Computed values

SevenNet-0 (machine-learned potential) predicts that SrCaCoMoO6 (space group I-4, No. 82) (remark: doubtful: the cell and its end members may not have kept one structure) has an energy of mixing from Sr2CoMoO6 and Ca2CoMoO6 in the I4/m structure of 2.681 meV/atom.